DFT results

Zr5RuSb2 (I4/mcm), 121Sb Mössbauer spectrum by r2SCAN -> isomer shift against InSb (Sb) 2.03 mm/s, quadrupole coupling (Sb) -6.47 mm/s, field gradient Vzz (Sb) 14.7 ×10²¹ V/m², field gradient's asymmetry (Sb) 0.81
AuSb (Fm3̄m, No. 225), 121Sb Mössbauer spectrum by r2SCAN -> isomer shift against InSb (Sb) -2.02 mm/s, quadrupole coupling (Sb) 0.00 mm/s
NiSb(PO₄)₂ (P2₁/m, No. 11), 121Sb Mössbauer spectrum by r2SCAN -> isomer shift against InSb (Sb) -2.87 mm/s, quadrupole coupling (Sb) 2.08 mm/s, field gradient Vzz (Sb) -4.74 ×10²¹ V/m², field gradient's asymmetry (Sb) 0.08
SbS₈Cl₃ (P1̄, No. 2), 121Sb Mössbauer spectrum by r²SCAN+rVV10 -> isomer shift against InSb (Sb) -6.15 mm/s, quadrupole coupling (Sb) 10.18 mm/s, field gradient Vzz (Sb) -23.2 ×10²¹ V/m², field gradient's asymmetry (Sb) 0.25
RbSb(SO₄)F₂ (Pna2₁, No. 33), 121Sb Mössbauer spectrum by r2SCAN -> isomer shift against InSb (Sb) -6.63 mm/s, quadrupole coupling (Sb) 16.29 mm/s, field gradient Vzz (Sb) -37.2 ×10²¹ V/m², field gradient's asymmetry (Sb) 0.21
Ge₂SbTe₄ (C2/m, No. 12), 121Sb Mössbauer spectrum by r²SCAN+rVV10 -> isomer shift against InSb (Sb) -5.35 mm/s, quadrupole coupling (Sb) -2.30 mm/s, field gradient Vzz (Sb) 5.24 ×10²¹ V/m², field gradient's asymmetry (Sb) 0.82
Pd₁₂Au₃Sb (P4/mmm, No. 123), 121Sb Mössbauer spectrum by r2SCAN -> isomer shift against InSb (Sb) 1.23 mm/s, quadrupole coupling (Sb) 1.64 mm/s, field gradient Vzz (Sb) -3.74 ×10²¹ V/m², field gradient's asymmetry (Sb) 0.00
InSb4F13 (I-4), 121Sb Mössbauer spectrum by r2SCAN -> isomer shift against InSb (Sb) -6.79 mm/s, quadrupole coupling (Sb) 16.22 mm/s, field gradient Vzz (Sb) -37.0 ×10²¹ V/m², field gradient's asymmetry (Sb) 0.12
Ag4SbS4 (Cmcm), 121Sb Mössbauer spectrum by r2SCAN -> isomer shift against InSb (Sb) -3.24 mm/s, quadrupole coupling (Sb) 2.44 mm/s, field gradient Vzz (Sb) -5.56 ×10²¹ V/m², field gradient's asymmetry (Sb) 0.86
Cs₈Sb₂Po (Immm, No. 71), 121Sb Mössbauer spectrum by r²SCAN+rVV10 -> isomer shift against InSb (Sb) 0.79 mm/s, quadrupole coupling (Sb) 2.36 mm/s, field gradient Vzz (Sb) -5.38 ×10²¹ V/m², field gradient's asymmetry (Sb) 0.07
Rh2NiSb (I4/mmm), 121Sb Mössbauer spectrum by r2SCAN -> isomer shift against InSb (Sb) 3.30 mm/s, quadrupole coupling (Sb) 2.57 mm/s, field gradient Vzz (Sb) -5.86 ×10²¹ V/m², field gradient's asymmetry (Sb) 0.38
SnSbSe3 (R3m), 121Sb Mössbauer spectrum by r²SCAN+rVV10 -> isomer shift against InSb (Sb) -6.73 mm/s, quadrupole coupling (Sb) 0.15 mm/s
K4Na2BiSb (P-6m2), 121Sb Mössbauer spectrum by r²SCAN+rVV10 -> isomer shift against InSb (Sb) 1.11 mm/s, quadrupole coupling (Sb) 0.04 mm/s, field gradient Vzz (Sb) -0.081 ×10²¹ V/m², field gradient's asymmetry (Sb) 0.00
HfNbSb (Pnma), 121Sb Mössbauer spectrum by r2SCAN -> isomer shift against InSb (Sb) 2.72 mm/s, quadrupole coupling (Sb) -2.85 mm/s, field gradient Vzz (Sb) 6.51 ×10²¹ V/m², field gradient's asymmetry (Sb) 0.30
Fr₂KSbI₆ (Fm3̄m, No. 225), 121Sb Mössbauer spectrum by r²SCAN+rVV10 -> isomer shift against InSb (Sb) -8.75 mm/s, quadrupole coupling (Sb) 0.00 mm/s
CaZrSb₂ (R3̄m, No. 166), 121Sb Mössbauer spectrum by r²SCAN+rVV10 -> isomer shift against InSb (Sb) 1.17 mm/s, quadrupole coupling (Sb) 1.50 mm/s, field gradient Vzz (Sb) -3.42 ×10²¹ V/m², field gradient's asymmetry (Sb) 0.00